tetragonal MoNb5Ti2 [No. 139], Ta substituting for Nb (8-fold site), doped with 20% tantalum
functional: HSE03+SOC
density of states within about 0.4 eV of the Fermi level: 1.238 states/eV per atom

K3CaHP2O8 [C2/m], Si substituting for P, 1 in 8
functional: GGA-PBEsol
net spin moment of the cell: 0.965 μB
largest spin moment on one atom: 0.173 μB